{"compound": "uncovered (111) face of aluminum", "system": "O atom (bonded to H and C, and to Al of the surface) of intact adsorbed MeOH, areal coverage of 0.91 per square nanometer", "method": "RPBE ΔSCF on r2SCAN+rVV10 geometries", "remark": "not checked against measurements", "core-level O 1s binding-energy shift (relative to O bonded to H and C in gaseous MeOH, after adding the adsorbate-free surface's work function) [eV]": -1.08}
{"compound": "amorphous In-Ga-Zn oxide (In:Ga:Zn = 2:2:1)", "system": "O atom (of a hydroxyl; neighbours Zn at 1.99 Å (which has 4 O), In at 2.16 Å (6 O), In at 2.51 Å (6 O); H at 0.971 Å; 0.97 Å from the defect) at interstitial H (charge +1; as a hydroxyl; nearest metals Zn at 2.3 Å, In at 2.5 Å, Zn at 2.6 Å, In at 2.6 Å and In at 2.8 Å)", "method": "r2SCAN ΔSCF", "remark": "a learned potential made the glass; without the cell's charged background, about 0.2 eV higher per unit of positive charge", "core-electron binding energy shift ΔCEBE of O 1s from the O mean in the defect-free film [eV]": 1.29}
{"compound": "Al2O3 on the cation-terminated In0.5Ga0.5As(001) surface", "system": "O atom (bonded to 2 Al at 1.74 to 1.79 Å and 1 Ga at 1.92 Å; 0.6 Å into the amorphous Al2O3 from the interface) in a stack", "method": "r2SCAN ΔSCF on HSE06 geometries", "remark": "atoms' shifts narrowly missed their lab check; one small model of the interface; the alloy is an ordered stand-in", "O 1s XPS peak shift towards higher binding energy from the average position inside the amorphous Al2O3 [eV]": 0.07}
{"compound": "monoclinic HfO2(010) sandwiched between TiN(001) electrodes with an excess of 3.7 O atoms/nm²", "system": "O atom (bonded to 3 Hf at 2.00 to 2.13 Å; 2.8 Å from the defect's centre; 4.2 Å into the monoclinic HfO2(010) from the electrode's outer plane) at F on O's site (2.0 Å into the monoclinic HfO2(010) from the electrode's outer plane) in a stack", "method": "PBEsol ΔSCF on r2SCAN geometries", "remark": "atoms' shifts narrowly missed their lab check; one small model of the interface; the shift's zero is unsure by a few tenths of an eV", "O 1s XPS chemical shift relative to the average binding energy 3–5.5 Å from the metal electrode in defect-free monoclinic HfO2(010) [eV]": -0.07, "O 1s core-level shift in the initial-state approximation, referenced to the average over sites 3–5.5 Å from the metal in defect-free m-HfO2(010) [eV]": -0.12, "O 1s core-level shift due to final-state effects, taking as reference the mean line 3 to 5.5 Å from the metal in the defect-free monoclinic HfO2(010) film [eV]": 0.05}
{"compound": "junction of amorphous HfO2 and amorphous SiO2 between TiN(001) slabs with its oxygen content raised by 1.7 atoms per square nanometer", "system": "O atom (bonded to 1 Si at 1.62 Å and 1 Ti at 1.84 Å with an angle of 133°; 2.0 Å into the amorphous SiO2 from the electrode's outer plane) in a stack", "method": "r2SCAN ΔSCF", "remark": "atoms' shifts narrowly missed their lab check; one small model of the interface; the shift's zero is unsure by a few tenths of an eV; includes this model's interface dipole", "O 1s binding energy shift relative to the average in amorphous HfO2 at 3 to 5.5 Å from the metal [eV]": -1.06}
{"compound": "amorphous InGaZnO4 (cooled at 3 K/ps)", "system": "O atom (neighbours Ga at 1.84 Å (which has 4 O), Ga at 1.86 Å (4 O), In at 2.19 Å (5 O)), defect-free, quenched sample 2", "method": "HSE06 ΔSCF on r2SCAN geometries", "remark": "not checked against measurements; a learned potential made the glass", "core-electron binding energy shift ΔCEBE of O 1s from the O mean in the defect-free film [eV]": 0.41}
{"compound": "uncovered (111) face of rhodium", "system": "O atom (bonded to C; O-C 1.14 Å; one of 2 alike) of intact adsorbed dicobalt hexacarbonyl tert-butylacetylene, areal coverage of 1.01 per square nanometer", "method": "PBEsol ΔSCF on r2SCAN+rVV10 geometries", "remark": "not checked against measurements; at best metastable, as a reacted form is lower", "core-level O 1s binding-energy shift (relative to O bonded to C in gaseous CCTBA, after adding the adsorbate-free surface's work function) [eV]": -1.63}
{"compound": "amorphous indium gallium zinc oxide with an atomic ratio of In:Ga:Zn = 1:3:6", "system": "O atom (neighbours Ga at 1.83 Å (which has 4 O), Zn at 1.89 Å (4 O), Zn at 1.95 Å (4 O)), undefected host, quenched structure no. 2", "method": "r2SCAN ΔSCF", "remark": "not checked against measurements; a learned potential made the glass", "core-electron binding energy shift ΔCEBE of O 1s from the O mean in the defect-free film [eV]": -0.20}
{"compound": "amorphous In-Ga-O with In:Ga = 1:2", "system": "O atom (neighbours Ga at 1.90 Å (which has 4 O), Ga at 2.06 Å (5 O), Ga at 2.09 Å (5 O), In at 2.32 Å (6 O); 2.08 Å from the defect) at an O vacancy holding one H (charge +1; as H on metal; the missing O was bonded to 1 In and 3 Ga; nearest metals Ga at 2.1 Å, Ga at 2.1 Å, In at 2.2 Å, Ga at 2.4 Å and Ga at 3.2 Å)", "method": "HSE06 ΔSCF on r2SCAN geometries", "remark": "not checked against measurements; a learned potential made the glass; without the cell's charged background, about 0.2 eV higher per unit of positive charge", "core-electron binding energy shift ΔCEBE of O 1s from the O mean in the defect-free film [eV]": 0.85}
{"compound": "H-covered Si(100)-p(2×1) with all dimers doubly occupied (one H per dimer Si)", "system": "O atom (in C3H9HfO3; bonded to C and Hf; one of 3 alike) of the adsorbed product of the step Si-H* + Hf(OMe)4 → Si-Hf(OMe)3* + MeOH, areal coverage of 0.85 per square nanometer", "method": "HSE06 ΔSCF on r2SCAN+rVV10 geometries", "remark": "not checked against measurements; the product may have lower forms", "O 1s core-level shift (CLS) from the O with bonded neighbors C and Hf in an isolated Hf(OMe)4 molecule [eV]": -0.22}
{"compound": "SiO2 film on the Si(001) substrate in model 2", "system": "O atom (bonded to 2 Si at 1.59 to 1.62 Å with an angle of 144°; 1.7 Å from the defect's centre; 0.2 Å into the amorphous SiO2 from the interface) at a regular Si-Si bond with added Cl (charge -1; 1.1 Å into the Si from the interface) in a stack", "method": "PBEsol ΔSCF on HSE06 geometries", "remark": "atoms' shifts narrowly missed their lab check; one small model of the interface; the passivant doesn't stay bonded at the defect", "O 1s binding energy shift with respect to the same atom without the defect [eV]": -0.38, "O 1s core-level shift in the initial-state approximation, with respect to the same atom in the absence of the defect [eV]": -0.37, "O 1s chemical shift due to final-state effects, relative to the same atom in the defect-free system [eV]": -0.01}
{"compound": "amorphous In-Ga-O with In:Ga = 1:1", "system": "O atom (neighbours Ga at 1.88 Å (which has 3 O), In at 2.12 Å (6 O), In at 2.17 Å (6 O); 3.1 Å from the defect) at an O vacancy (charge 0; the missing O was bonded to 1 In and 2 Ga; nearest metals Ga at 1.5 Å, Ga at 1.6 Å, In at 2.3 Å, In at 3.5 Å and Ga at 3.6 Å)", "method": "LAK ΔSCF on r2SCAN geometries", "remark": "not checked against measurements; a learned potential made the glass; includes a lasting rearrangement of the glass", "core-electron binding energy shift ΔCEBE of O 1s from the O mean in the defect-free film [eV]": -0.43}
{"compound": "OH-terminated m-ZrO2(-111) (4.5 bridging OH nm⁻²)", "system": "O atom (in C5H7O2; bonded to C, and to Zr of the surface) of reacted acetylacetone (enol) (split into C5H7O2 (on Zr) and H (on O)), areal coverage of 0.75 per square nanometer", "method": "r2SCAN ΔSCF on r2SCAN+rVV10 geometries", "remark": "not checked against measurements; other products may be lower", "ΔBE(O 1s) relative to gas-phase acacH (O bonded to C) [eV]": -0.99, "initial-state part of the O 1s shift (relative to O bonded to C in gaseous Hacac) [eV]": 0.41, "final-state (screening) part of the O 1s shift (relative to O bonded to C in gaseous Hacac) [eV]": -1.40}
{"compound": "α-Al2O3", "system": "C-for-Al substitution, charge -1, atom: O with 1 C at 1.50 Å and 3 Al at 1.94 to 2.12 Å, 1.5 Å from the defect", "method": "PBEsol ΔSCF on r2SCAN geometries", "remark": "such values missed their lab check", "change in oxygen 1s binding energy from its perfect-crystal value [eV]": 0.49}
{"compound": "amorphous Ga-Zn-O with Ga:Zn = 5:1", "system": "O atom (neighbours Ga at 1.82 Å (which has 4 O), Ga at 1.85 Å (4 O), Zn at 2.05 Å (5 O)), undefected host, quenched structure no. 2", "method": "LAK ΔSCF on r2SCAN geometries", "remark": "not checked against measurements; a learned potential made the glass", "core-electron binding energy shift ΔCEBE of O 1s from the O mean in the defect-free film [eV]": -0.07}
{"compound": "amorphous indium gallium zinc oxide with an atomic ratio of In:Ga:Zn = 4:2:3", "system": "O atom (neighbours Ga at 1.81 Å (which has 4 O), Zn at 1.92 Å (4 O), In at 2.23 Å (5 O); 3.45 Å from the defect) at an O vacancy (charge 0; the missing O was bonded to 2 In and 2 Zn; nearest metals In at 1.7 Å, In at 2.2 Å, Zn at 2.2 Å, Zn at 2.6 Å and In at 3.4 Å)", "method": "r2SCAN ΔSCF", "remark": "not checked against measurements; a learned potential made the glass", "core-electron binding energy shift ΔCEBE of O 1s from the O mean in the defect-free film [eV]": -0.27}
{"compound": "tetragonal SrTiO3", "space_group": "I4/mcm", "system": "Al on Ti's site, charge -1, atom: O with 1 Ti at 1.92 Å, 1 Al at 1.93 Å and 4 Sr at 2.69 to 2.77 Å, 1.9 Å from the defect", "method": "PBEsol ΔSCF on r2SCAN geometries", "remark": "such values missed their lab check", "O 1s core-level shift relative to the same site in the perfect crystal [eV]": -0.01, "O 1s binding energy minus its site-averaged value in the defect-free lattice [eV]": 0.00}
{"compound": "amorphous indium gallium zinc oxide with an atomic ratio of In:Ga:Zn = 1:1:4", "system": "O atom (of a hydroxyl; neighbours Zn at 1.99 Å (which has 4 O), Zn at 2.04 Å (5 O), Zn at 2.14 Å (5 O); H at 0.984 Å; 0.98 Å from the defect) at interstitial H (charge +1; as a hydroxyl; nearest metals Zn at 2.3 Å, Zn at 2.4 Å, Zn at 2.4 Å, Zn at 2.6 Å and Zn at 2.7 Å)", "method": "LAK ΔSCF on r2SCAN geometries", "remark": "a learned potential made the glass; includes a lasting rearrangement of the glass; without the cell's charged background, about 0.2 eV higher per unit of positive charge", "core-electron binding energy shift ΔCEBE of O 1s from the O mean in the defect-free film [eV]": 1.39}
{"compound": "amorphous indium gallium zinc oxide with an atomic ratio of In:Ga:Zn = 1:3:2", "system": "O atom (neighbours Ga at 1.93 Å (which has 5 O), Ga at 1.94 Å (5 O), Zn at 2.04 Å (5 O), In at 2.16 Å (5 O)), undefected host, quenched structure no. 7", "method": "r2SCAN ΔSCF", "remark": "not checked against measurements; a learned potential made the glass", "core-electron binding energy shift ΔCEBE of O 1s from the O mean in the defect-free film [eV]": 0.22}
{"compound": "Al0.25Ga0.75N(0001) with an overlayer of Al2O3", "system": "O atom (bonded to 2 Al at 1.69 to 1.73 Å with an angle of 120°; 4.9 Å into the amorphous Al2O3 from the interface at the Ga face (0001) of Al0.25Ga0.75N) in a stack", "method": "r2SCAN ΔSCF on HSE06 geometries", "remark": "atoms' shifts narrowly missed their lab check; one small model of the interface; the glass has partly ordered", "O 1s XPS peak shift towards higher binding energy from the average position inside the amorphous Al2O3 [eV]": -1.34}
{"compound": "HfO2 on Si(001)", "system": "O atom (bonded to 3 Hf at 2.04 to 2.12 Å; 2.7 Å from the defect's centre; 5.1 Å into the amorphous HfO2 from the interface) at an O vacancy (charge +2; 4.2 Å into the amorphous HfO2 from the interface) in a stack", "method": "HSE06 ΔSCF", "remark": "atoms' shifts narrowly missed their lab check; one small model of the interface; includes a wider rearrangement of the stack; atoms move off their sites; the defect has rebonded away from its first site; not converged with the cell's size", "O 1s binding energy shift with respect to the same atom without the defect [eV]": 0.46}
{"compound": "HfO2/SiO2/Si(001)", "system": "O atom (bonded to 2 Si at 1.62 Å with an angle of 147°; 3.3 Å from the defect's centre; 2.5 Å into the amorphous SiO2 from the Si/SiO2 interface at the channel's upper face) at a Si dangling bond (backed by two Si and one O) with added OH (charge 0; 0.2 Å into the amorphous SiO2 from the Si/SiO2 interface at the channel's upper face) in a stack", "method": "r2SCAN ΔSCF on HSE06 geometries", "remark": "atoms' shifts narrowly missed their lab check; one small model of the interface", "O 1s XPS chemical shift from the mean line inside the amorphous SiO2 on the top face of the channel in the defect-free stack [eV]": 0.14}
{"compound": "amorphous indium gallium zinc oxide with an atomic ratio of In:Ga:Zn = 1:2:1", "system": "O atom (neighbours Ga at 1.88 Å (which has 4 O), Ga at 1.93 Å (4 O), In at 2.11 Å (6 O), In at 2.51 Å (6 O); 2.37 Å from the defect) at an O vacancy holding one H (charge -1; as H on metal; the missing O was bonded to 1 In and 2 Ga; nearest metals In at 1.6 Å, Ga at 1.7 Å, Ga at 2.0 Å, Zn at 3.4 Å and In at 3.8 Å)", "method": "HSE06 ΔSCF on r2SCAN geometries", "remark": "not checked against measurements; a learned potential made the glass; metals trap two of the electrons, and in HSE06 such forms are almost never as stable as charge +1; without the cell's charged background, about 0.2 eV higher per unit of positive charge", "core-electron binding energy shift ΔCEBE of O 1s from the O mean in the defect-free film [eV]": -0.48}
{"compound": "β-Ga2O3", "space_group": "C2/m", "system": "N on O's site next to Si on Ga's site, charge 0, on the O site with 4 Ga at 1.87 to 2.07 Å and the Ga site with 4 O at 1.84 to 1.87 Å, atom: O with 1 Si at 1.67 Å and 2 Ga at 2.04 Å, 1.7 Å from the defect", "method": "HSE06 ΔSCF on r2SCAN geometries", "remark": "such values missed their lab check", "O 1s core-level shift relative to the same site in the perfect crystal [eV]": 0.57, "O 1s binding energy minus its site-averaged value in the defect-free lattice [eV]": 0.34}
{"compound": "amorphous indium gallium zinc oxide with an atomic ratio of In:Ga:Zn = 5:1:6", "system": "O atom (of a hydroxyl; neighbours Zn at 2.09 Å (which has 4 O), In at 2.32 Å (6 O), In at 2.39 Å (5 O); H at 0.968 Å; 0.97 Å from the defect) at interstitial H (charge +1; as a hydroxyl; nearest metals Zn at 2.6 Å, In at 2.7 Å, In at 2.7 Å, In at 2.9 Å and Zn at 2.9 Å)", "method": "r2SCAN ΔSCF", "remark": "a learned potential made the glass; without the cell's charged background, about 0.2 eV higher per unit of positive charge", "core-electron binding energy shift ΔCEBE of O 1s from the O mean in the defect-free film [eV]": 1.94}
{"compound": "α-quartz SiO2", "space_group": "No. 154", "system": "defect pair of a P-for-Si substitution and a missing O atom, charge -1, atom: O with 1 Si at 1.63 Å and 1 P at 1.67 Å, 1.5 Å from the defect", "method": "r2SCAN ΔSCF", "remark": "such values missed their lab check", "change in oxygen 1s binding energy from its perfect-crystal value [eV]": -1.29, "initial-state contribution to the O 1s core-level shift relative to the perfect crystal [eV]": -0.66, "final-state contribution to the O 1s core-level shift relative to the perfect crystal [eV]": -0.63}
{"compound": "amorphous SiO2 on rutile SnO2(101)", "system": "O atom (bonded to 1 Si at 1.62 Å and 2 Sn at 2.10 to 2.19 Å; at the interface) in a stack", "method": "HSE06 ΔSCF", "remark": "atoms' shifts narrowly missed their lab check; one small model of the interface", "core-level O 1s binding-energy shift (relative to the mean line inside the rutile SnO2) [eV]": 0.76}
{"compound": "HfO2 (orthorhombic, (100) orientation) on Al2O3 (amorphous)", "system": "O atom (bonded to 3 Al at 1.79 to 1.96 Å; 4.6 Å into the amorphous Al2O3 from the interface) in a stack", "method": "PBEsol ΔSCF on HSE06 geometries", "remark": "atoms' shifts narrowly missed their lab check; one small model of the interface; the band offset between the layers probably has the wrong sign", "O 1s CLS (ref. mean BE inside o-HfO2) [eV]": 0.59, "initial-state part of the O 1s shift (relative to the mean line inside the orthorhombic HfO2) [eV]": -0.28, "final-state (screening) part of the O 1s shift (relative to the mean line inside the orthorhombic HfO2) [eV]": 0.87}
{"compound": "amorphous indium gallium zinc oxide with an atomic ratio of In:Ga:Zn = 2:1:2", "system": "O atom (neighbours Zn at 1.95 Å (which has 3 O), Zn at 1.99 Å (4 O), In at 2.07 Å (4 O); 2.84 Å from the defect) at an O vacancy holding one H (charge +1; as H on metal; the missing O was bonded to 1 In, 1 Ga and 2 Zn; nearest metals Zn at 2.0 Å, Zn at 2.0 Å, Ga at 2.2 Å, In at 2.9 Å and Zn at 3.1 Å)", "method": "HSE06 ΔSCF on r2SCAN geometries", "remark": "not checked against measurements; a learned potential made the glass; includes a lasting rearrangement of the glass; without the cell's charged background, about 0.2 eV higher per unit of positive charge", "core-electron binding energy shift ΔCEBE of O 1s from the O mean in the defect-free film [eV]": 0.34}
{"compound": "amorphous indium gallium zinc oxide with an atomic ratio of In:Ga:Zn = 5:1:3", "system": "O atom (neighbours Zn at 1.97 Å (which has 4 O), In at 2.13 Å (5 O), In at 2.22 Å (4 O), In at 2.35 Å (6 O); 2.66 Å from the defect) at an O vacancy (charge 0; the missing O was bonded to 3 In and 1 Ga; nearest metals In at 2.0 Å, In at 2.1 Å, In at 2.3 Å, Ga at 2.6 Å and In at 3.5 Å)", "method": "LAK ΔSCF on r2SCAN geometries", "remark": "not checked against measurements; a learned potential made the glass; it may ionize in a larger cell", "core-electron binding energy shift ΔCEBE of O 1s from the O mean in the defect-free film [eV]": -0.16}
{"compound": "bare TiN(100)", "system": "O atom (bonded to C, and to Ti of the surface) of intact adsorbed benzaldehyde, coverage 0.86 per nm²", "method": "RPBE ΔSCF on r2SCAN+rVV10 geometries", "remark": "not checked against measurements", "core-level O 1s binding-energy shift (relative to O bonded to C in gaseous benzaldehyde, after adding the adsorbate-free surface's work function) [eV]": -3.70}
{"compound": "amorphous In-Zn oxide (In:Zn = 1:1)", "system": "O atom (of a hydroxyl; neighbours Zn at 2.06 Å (which has 4 O), In at 2.30 Å (6 O), In at 2.37 Å (6 O); H at 0.970 Å; 0.97 Å from the defect) at interstitial H (charge -1; as a hydroxyl; nearest metals Zn at 2.7 Å, In at 2.7 Å, In at 2.8 Å, Zn at 2.8 Å and In at 3.0 Å)", "method": "HSE06 ΔSCF on r2SCAN geometries", "remark": "a learned potential made the glass; it may ionize in a larger cell; metals trap two of the electrons, and in HSE06 such forms are almost never as stable as charge +1; includes a lasting rearrangement of the glass; without the cell's charged background, about 0.2 eV higher per unit of positive charge", "core-electron binding energy shift ΔCEBE of O 1s from the O mean in the defect-free film [eV]": 1.50}